Formula; Symmetry; Functional; Remark; Result
Mg8Cd16OSe15S8; P1; HSEsol; -; magnetization M 0.00 μB/atom
cubic Ag₃PO₄(110) slab; -; r²SCAN; the crystal distorts in a learned potential; "χ (semilocal DFT) 4.94 eV; ionization energy (IE) calculated with a semilocal XC functional 5.54 eV"
Zr₄HfO(111̄) slab; C2/c, #15; r²SCAN; -; surface energy σ 2.03 J/m^2
NiLaP(101̄4) slab; P6₃/mmc, #194; RPBE; -; "E_ads(O) from RPBE -2.06 eV; E_ads(C) from RPBE 2.76 eV; ΔE_C* − ΔE_O* (RPBE) 4.814 eV"